Crystal & Space group & Method & Remark & Formation energy [eV/atom] \\
\hline
LaPt2GeSi & Pmm2 & r2SCAN & doubtful: it includes the strain energy of another functional's geometry & -1.12 \\